Calculated properties

reaction Ni(CH2CHCH2)(Cp)* → Ni(CH2CHCH)(Cp)* + H* on Si-terminated NiSi2(111) precovered with 5.2 I per nm², slab area 1.15 × 10⁻¹⁴ cm² per cell by r2SCAN+rVV10//rev-vdW-DF2 (remark: the same calculation in rev-vdW-DF2 missed its lab check on clean surfaces' barriers; the barrier may be too high, as the path starts above the reactants' lowest state; the barrier may be too low, as DFT didn't follow the whole path; any barrier to entering the layer is left out) => apparent activation energy relative to the gas-phase reactant -0.36 eV
alpha-cristobalite SiO$_{2}$ (101) surface carrying 4.9 × 10¹⁴ single silanols/cm², band of the Al-O stretch of O bonded to two Al and C (mixed with the rock of CH3 bonded to C; skeletal bend at Al bonded to C and three O; one mode per cell) at the reacting site after the step O-SiMe3* + [AlMe2(OiPr)]2 → O-Al2Me3(OiPr)2* + SiMe4 (earlier: SiMe3(NMe2) binds at O-H and loses NMe2 as HNMe2), computational cell 1.6 nm² in area by r2SCAN+rVV10 (remark: the product may have lower forms) => ⟨d⟩ of the stretching bonds 1.852 Å, axial component of the bond's Cartesian interatomic force constant 8.0 eV/Å², share of the assigned vibration in the band 35 %
germanium dangling bond with two Ge neighbors and one O neighbor, near the interface between Ge(001) and GeO$_{2}$, 0.9 Å into the Ge from interface 1, total charge 0, reaction: Ge-H + NH3 → Ge-NH2 + H2 by r²SCAN (remark: one path at one site in one model; the bonds that change differ from those named; an end point may not be fully relaxed; may include a change elsewhere in the stack; more than one step, with one saddle converged; the path dips below its start; not checked against measurements) => forward energy barrier 1.40 eV
theta-Al$_{2}$O$_{3}$, Hf$_{Al}$–Ga$_{Al}$ pair, charge 0, spin 1/2, on the Al site with 4 O at a mean 1.77 Å and the Al site with 6 O at a mean 1.93 Å, about C1 symmetry, nucleus: Al with 6 O at 1.79 to 2.01 Å, 3.06 Å from the atom with the most spin by DD-PBE0 on HSE06 geometries (remark: this charge is never the stable one; the isotropic part lacks core polarization) => ²⁷Al Fermi contact coupling A$_{iso}$ 60.1 MHz, axial part b of the aluminum-27 hyperfine interaction (A∥ = A$_{iso}$ + 2b) 2.32 MHz
polar orthorhombic HfO$_{2}$ (Pca2$_{1}$), Y$_{Hf}$–Y$_{Hf}$ pair, energetically preferred configuration in each charge state by HSE06 (remark: the pair may not be bound; not checked against measurements) => lowest principal value of the defect elastic dipole, q = -2, Fermi energy at the valence-band maximum (expansion positive) 14.7 eV, middle principal elastic dipole moment at charge -2, Fermi level at VBM (sign convention: positive expands the crystal) 20.8 eV, largest principal elastic dipole component, q = -2, Fermi level referenced to and set at the VBM (positive sign for lattice dilation) 28.0 eV
clean ZrN(100) surface, ordered monolayer of the phosphonic acid C6H7O3P (R-PO(OH)2 → RPO3H* + ½ H2, R = phenyl), 3.18 molecules/nm², 1 per cell by optB88-vdW on rev-vdW-DF2 geometries (remark: not checked against measurements; noisy by about 0.05 eV) => Φ$_{bare}$ 2.70 eV
Mo$_{3}$Al (Pm$\bar{3}$n), vacancy-assisted Cr migration, on the Mo sublattice, in a pair with one Mo vacancy by PBEsol on r2SCAN geometries (remark: not checked against measurements; an upper bound; activation energies built on it missed their lab check) => barrier to long-range 3D migration 3.16 eV, maximum saddle-point energy of the dopant-moving jumps, with the lowest dopant–vacancy pair as zero 3.07 eV
polar o-Hf$_{0.5}$Zr$_{0.5}$O$_{2}$ with 3.12% of the cations replaced by Zn and 1.56% of the O sites left vacant as compensation, on a (111) polar-phase template at 0% epitaxial strain, in its own energetically favored orientation, one Zr$_{16}$Hf$_{15}$ZnO$_{63}$ quasirandom configuration by r²SCAN (remark: not checked against measurements) => calculated band gap (counting any defect levels) 4.0 eV
gaseous TiCl2Br, name: bromodichlorotitanium by G0W0@ωB97X-D3(BJ)//ωB97X-D3(BJ) (remark: not checked against measurements) => IE of occupied level 13, numbered from the top with degenerate levels merged 24.8 eV
AlP (F$\bar{4}$3m), (111)[11$\bar{2}$] shear loading, all other σ$_{ij}$ = 0 by PBEsol (remark: the same calculation in r2SCAN missed its lab check; another distortion may set in much earlier) => theoretical strength in shear τ$_{th}$ (first local maximum of the Cauchy stress) 5.61 GPa
SiC (F$\bar{4}$3m), P_C at the Si-core Lomer edge dislocation, Burgers vector 1/2⟨110⟩, line along ⟨110⟩, glide plane (001), core structure: 5/7 ring, one defect per 12.3 Å of line by r²SCAN (remark: this method missed its lab check in Si; the crystal between the cell's cores is strongly sheared) => binding energy to the dislocation in charge state +1 (positive = attractive) 3.19 eV
amorphous In-Ga-Zn oxide (In:Ga:Zn = 2:1:2), Ga atom (bonded to 4 O; 3.94 Å from the defect) at an O vacancy holding one H (charge -1; as H on metal; the missing O was bonded to 2 In and 2 Zn; nearest metals In at 2.0 Å, Zn at 2.0 Å, In at 2.1 Å, Zn at 2.3 Å and Ga at 3.4 Å) by LAK on r2SCAN geometries (remark: such values missed their lab check; a learned potential made the glass; it may ionize in a larger cell; metals trap two of the electrons, and in HSE06 such forms are almost never as stable as charge +1) => ⁷¹Ga quadrupole coupling C_Q (eQV_zz/h) 13.1 MHz